DFT results

## tetragonal Ir4PtGa5 in P4/mmm
DFT-r2SCAN results
shear modulus: 60.2 GPa
Young's modulus: 166 GPa
Poisson ratio: 0.38
density: 15.5 g/cm³
hydrostatic bulk modulus: 230 GPa
universal anisotropy index: 1.3

## triclinic CsPtHCl6 in P1
r2SCAN+rVV10 shifted to the HSE06 gap results
refractive index at long wavelengths: 1.92
electronic permittivity: 3.70
refractive index at 589 nm: 2.01
birefringence at long wavelengths: 0.086
birefringence at 589 nm: 0.098
Abbe number: 12

## AgBe4SbO7 in P63mc
DFT-HSE06 results
theoretical least direct gap: 4.29 eV
theoretical band gap with spin-orbit coupling: 4.18 eV
theoretical least direct gap with spin-orbit coupling: 4.21 eV

## Y3Au4Ga7 in C2/m
DFT-r2SCAN results
states at the Fermi level: 0.28 per eV per atom

## CsYbTe4 in P4/nbm
r2SCAN+rVV10 results
states at the Fermi level per eV per atom of its element (Yb 5d): 0.13
states at the Fermi level per eV per atom of its element (Yb 4f): 2.62
states at the Fermi level per eV per atom of its element (Te 5s): 0.004
states at the Fermi level per eV per atom of its element (Te 5p): 0.18

## Ge7Si9 in P1
DFT-r2SCAN results
electron mass (at 4° from b): 0.30 m_e
electron mass (at 10° from a): 0.34 m_e
electron mass (at 11° from the normal to the ab plane): 0.35 m_e

## cubic Lu2Rh2O7 in Fd-3m
DFT-r2SCAN results
magnetic moment: 0.18 μB/atom

## monoclinic UH2Br2 in C2/m
r2SCAN+rVV10 results
mean Bader charge (U): 2.07 e
mean Bader charge (H): -0.50 e
mean Bader charge (Br): -0.53 e

## monoclinic RbBiP2S6 in P21
r2SCAN shifted to the HSE06 gap + spin-orbit coupling results
refractive index at long wavelengths: 2.54
electronic permittivity: 6.43
refractive index at 589 nm: 2.81
birefringence at long wavelengths: 0.063
birefringence at 589 nm: 0.073
onset of direct absorption at 1 per μm: 2.55 eV

## tetragonal Ni2PdCuN in P4/mmm
DFT-r2SCAN results
formation energy: 0.00 eV/atom

## monoclinic Sr2GeSi2 in C2/m
DFT-r2SCAN results
electrons per atom (filled shells, Ge 4s): 1.5
band centre from the Fermi level (filled shells, Ge 4s): -8.84 eV
electrons per atom (filled shells, Ge 4p): 3.3
band centre from the Fermi level (filled shells, Ge 4p): -3.07 eV
electrons per atom (filled shells, Si 3p): 3.3
band centre from the Fermi level (filled shells, Si 3p): -2.69 eV

## monoclinic ordered K1.5Li0.5NpSe3 in C2/m
r2SCAN+rVV10 shifted to the HSE06 gap results
refractive index at 589 nm (perpendicular to the ab plane): 2.29
refractive index at 589 nm (at 25° from b): 2.56
refractive index at 589 nm (at 25° from a): 2.59